According to r2SCAN, Si at the Σ7(321)[-111] symmetric tilt GB in bcc Mo (substituting for Mo, 1.08 solute atoms per nm²) has a shortest Si-Mo distance of 2.50 Å, a Bader charge of the Si solute of -0.61 e and an expansion normal to the boundary, relative to the clean one of -0.06 Å.
According to harmonic free energies on rev-vdW-DF2, an adlayer of atomic F on Ni/Si-terminated NiSi(010) (axes b < a < c) (1.16 nm² cell) (remark: not checked against measurements; rough, and ignores reactions; a lower bound, as no denser layer was counted) has an equilibrium coverage (200 °C, under 10 Pa of F2) of 14.7 per nm², an equilibrium coverage (300 °C, under 10 Pa of F2) of 14.7 per nm² and an equilibrium coverage (400 °C, under 10 Pa of F2) of 14.7 per nm².
At the rev-vdW-DF2 level, interstitial nitrogen just below the rhodium (111) surface (the most weakly bound atom of an adsorbed layer of 10.6 N atoms/nm² (6 per cell), with the others left on the surface, most stable site up to 2.15 Å deep) shows a height of N above the clean surface's top atoms of -1.17 Å, a distance from N to the nearest Rh of 1.89 Å, a distance from N to the nearest other N of the layer of 3.17 Å and a Bader charge of N of -0.72 e.
According to PBEsol, randomly distributed Al_Hf substitutional defects in HfN (#225) (5.8 per 100 lattice sites, or 12% of the Hf sites) has a density of states at the Fermi level of 0.28 states/(eV atom).
According to r2SCAN+rVV10, wurtzite AlN alloyed with Mg and Ti at 25% and 25% of the cation sites, respectively (stress-free, one quasi-random Al24Mg12Ti12N48 cell) has a static permittivity perpendicular to c (at fixed strain) of 9.82 and a static permittivity along c (at fixed strain) of 12.39.
According to HSE06 on r2SCAN geometries, an O atom (neighbours Ga at 1.88 Å (which has 4 O), In at 2.12 Å (6 O), In at 2.25 Å (6 O); 1.91 Å from the defect) at an O vacancy (charge +1; the missing O was bonded to 1 In and 2 Ga; nearest metals Ga at 1.7 Å, Ga at 2.0 Å, In at 2.3 Å, In at 3.5 Å and In at 3.5 Å) in amorphous In-Ga oxide (In:Ga = 1:1) (remark: a learned potential made the glass; this form is never the stable one in HSE06) has a net s spin on the atom (in its PAW sphere) of 0.008 electrons and a net p spin on the atom (in its PAW sphere) of 0.076 electrons.
According to HSE06, an Al vacancy paired with a F-on-O substitution in sapphire (Al$_2$O$_3$) (in its lowest form at each charge) (remark: the supercell may bias an open shell's anisotropy; not checked against measurements) has a lowest principal value of the elastic dipole (positive if it expands the crystal) (charge 0) of 3.8 eV, a middle principal value of the elastic dipole (positive if it expands the crystal) (charge 0) of 6.7 eV and a highest principal value of the elastic dipole (positive if it expands the crystal) (charge 0) of 8.5 eV.
According to HSE06 on r2SCAN geometries, an In atom (bonded to 6 O; 3.85 Å from the defect) at an O vacancy holding one H (charge +1; as H on metal; the missing O was bonded to 2 In and 1 Ga; nearest metals Ga at 1.9 Å, In at 2.0 Å, In at 2.4 Å, Ga at 3.3 Å and Zn at 3.4 Å) in a-InGaZnO$_4$ (cooling rate 3 K/ps) (remark: such values missed their lab check, which had only other elements; a learned potential made the glass) has a quadrupole coupling C_Q of ¹¹⁵In of 174 MHz.
At the RPBE ΔSCF on r2SCAN+rVV10 geometries level, a surface O atom (bonded to Ir, and to C of the adsorbate; 0.8 Å above the adsorbate-free surface's top heavy atom) beside intact adsorbed CF3COOH on 0.25 ML O(fcc)/Ir(111)-(2×2) (coverage 0.98 per nm²) (remark: its lab check passed, but had no case like this; at best metastable, as a reacted form is lower; a bond of the surface opens) shows a core-level O 1s binding energy (from the Fermi level, calibrated to one measured line) of 530.38 eV.
At the r2SCAN+SOC + Boltzmann transport with a constant mean free path level, PbPdY (#189) (r2SCAN structure) (remark: not checked against measurements) shows a transverse orbital magnetoresistance Δρ/ρ (averaged over three axes, with field times mean free path at 100 T nm) of 0.84 %, a transverse orbital magnetoresistance Δρ/ρ (averaged over three axes, with field times mean free path at 1000 T nm) of 38 %, a longitudinal orbital magnetoresistance Δρ/ρ (averaged over three axes, with field times mean free path at 100 T nm) of 0.32 % and a longitudinal orbital magnetoresistance Δρ/ρ (averaged over three axes, with field times mean free path at 1000 T nm) of 15 %.
At the optB88-vdW//rev-vdW-DF2 level, cyclo[C(CH$_2$CH$_3$)CH$_2$CH$_2$CH$_2$CH$_2$CH]_ads → cyclo[C(CH$_2$CH$_3$)CH$_2$CH$_2$CH$_2$CHCH]_ads + H_ads at the ruthenium (0001) surface (remark: not checked against measurements) shows a reaction energy (each species adsorbed separately) of -0.59 eV.
At the RPBE//rev-vdW-DF2 level, MoO2Cl adsorbed on Si-terminated hexagonal MoSi2(10-11) (remark: the same calculation in rev-vdW-DF2 missed its lab check on binding energies) shows a harmonic free energy of adsorption at 10 Pa (200 °C) of -1.73 eV, a harmonic free energy of adsorption at 10 Pa (300 °C) of -1.43 eV and a harmonic free energy of adsorption at 10 Pa (400 °C) of -1.13 eV.